We ran LDA on Vac_Pd⁰ in intermetallic Y₅PdCu₄ (P4/mmm, #123) (40-atom cell, chemical potentials of the pure elements) (remark: doubtful: it includes the strain energy of another functional's geometry) and found that its formation energy is 2.45 eV. We ran r2SCAN+SOC on Vac_Li⁰ (site 2 of 2) in cesium lithium zirconium selenide Cs₂Li₂ZrSe₄ (C222, #21) (36-atom cell, chemical potentials of the pure elements) (remark: doubtful: it includes the strain energy of another functional's geometry) and found that its formation energy is 3.31 eV. When a neutral In-on-Sb antisite (site 4 of 5) in In5AlAsSb5 (Cm) (36-atom cell, from the pure elements) is calculated with SG4 (remark: doubtful: it includes the strain energy of another functional's geometry), the formation energy is 1.53 eV. We ran LAK on a neutral Al vacancy (next to 6 Al, 2 Mo, 2 Nb and 2 Ti) in TiNbMoAl5 (P4/mmm) (32-atom cell, from the pure elements) (remark: doubtful: it includes the strain energy of another functional's geometry) and found that its formation energy is 2.09 eV.